DFT results

Task: estimate the DFT (LDA) result for wurtzite ZnO containing 8.33 at.% strontium relative to total cations (no applied stress, one SQS realization with cell contents Zn44Sr4O48) (remark: not checked against measurements).
Answer: open-circuit LA velocity along c, vL^D 6.21 km s⁻¹

Q: What does PBE0-D3(BJ)/SMD//B3LYP-D4 give for the Si–H cleavage reaction of Si(OH)3-H with OH⁻ in water (microsolvated by 3 extra waters, 1 mol/L etchant, associative route) (remark: this method missed its lab check)?
A: The ΔG‡(25 °C, largest rise from reactants or any earlier minimum) is 51.2 kJ/mol and the log10 k (Eyring, per bond, k in s⁻¹, 25 °C, 1 M etchant) is 3.8.

Q: What does HSE06 on r2SCAN+rVV10 geometries give for 2L HfSe2 with antiparallel AbC-AcB stacking order (anion sites in capitals, lowest plane first, at a biaxial strain of +2%) (remark: not checked against measurements)?
A: The calculated bandgap energy is 1.49 eV.

Task: estimate the r2SCAN+rVV10//rev-vdW-DF2 result for NH3* → NH2* + H* on Ru(0001) precovered with 9.8 NH/nm² (supercell area of 1.02 nm²) (remark: not checked against measurements; the layer rearranges into a higher form than its reference, and a lower one may exist).
Answer: reaction energy at infinite separation of the adsorbed species 0.35 eV

Q: What does r2SCAN+rVV10 give for MeSO3H adsorbed on amorphous HfO2 with 6.7 OH per nm² (associative (non-dissociative) adsorption at 0.84 nm⁻²) (remark: one small patch, and a learned potential made the glass; at best metastable, as a reacted form is lower in r2SCAN+rVV10)?
A: The shortest bond from adsorbate H to surface Hf is 2.69 angstrom, the H-bond distance (shortest), adsorbate O-H donor, H···O acceptor is 1.51 angstrom, the largest change in d(O–H) from the free to the adsorbed molecule is 0.078 angstrom and the largest change in d(S–O) from the free to the adsorbed molecule is -0.047 angstrom.

Q: What does DFT (r2SCAN) give for an In atom (bonded to 6 O; 2.68 Å from the defect) at an O vacancy holding two H (charge 0; as two H on metals; the missing O was bonded to 2 Ga and 1 Zn; nearest metals Ga at 1.7 Å, Zn at 2.0 Å, Ga at 2.0 Å, Ga at 3.1 Å and In at 3.4 Å) in In-Ga-Zn oxide (amorphous, 1:3:2 metal atomic ratio) (remark: not checked against measurements; a learned potential made the glass; with the core hole its sign may differ)?
A: The initial-state contribution to the In 1s binding energy shift from the average over In atoms in the defect-free film is -0.61 eV and the defect-induced initial-state shift in the In 1s binding energy of the same atom is -0.01 eV.

Q: What does r2SCAN+rVV10 give for initially clean Al(110) after adsorption of 1.1 Cl atoms per nm² (0.90 nm² supercell)?
A: The number of severed backbonds in the slab cell is 0.0.

Task: estimate the PBEsol on r2SCAN geometries result for gallium interstitial in amorphous Si3N4 (mean over the most stable site of each cell) (remark: not checked against measurements; a learned potential made the glass; the guest binds to a flaw of the glass in some cells).
Answer: ε(3+/1+) − Ev 0.59 eV

Q: What does DFT (PBEsol) give for an isolated Cu adatom on one Pd layer pseudomorphic with Mo(110) (remark: not checked against measurements; the added element's arrangement is assumed)?
A: The hopping barrier along the easiest diffusion direction is 0.329 eV.

Task: estimate the scalar-relativistic ωB97M-V result for a neutral Cl atom interacting with a neutral Se atom in vacuum (classical trajectories on the repulsive branch of the lowest potential curve found, at the stated c.m. energy) (remark: not checked against measurements).
Answer: σMT(E = 100 eV) 3.79 Å², σMT(E = 300 eV) 2.22 Å², σMT(E = 1000 eV) 1.08 Å² and σMT(E = 3000 eV) 0.520 Å²

Task: estimate the hybrid DFT (HSE06) result for magnesium incorporated on the silicon sublattice adjacent to nitrogen incorporated on the oxygen sublattice in alpha-quartz SiO2 (charge +2, spin 1/2, about C1 symmetry, nucleus: N with 2 O at 1.31 to 1.47 Å, part of the defect and with the most spin).
Answer: smallest-magnitude principal value of the ¹⁴N hyperfine tensor -4.82 MHz, intermediate-magnitude principal value of the ¹⁴N hyperfine tensor -7.98 MHz, principal ¹⁴N hyperfine coupling constant of largest magnitude 135 MHz and core spin-polarisation contribution to the ¹⁴N Fermi contact term -46.0 MHz

Q: What does ωB97M-V//ωB97X-D3(BJ) give for the gas-phase dissociative electron attachment e⁻ + SiEtF3 → SiEtF2 + F⁻ (remark: not checked against measurements)?
A: The thermochemical threshold Eth(0 K) is 3.72 eV.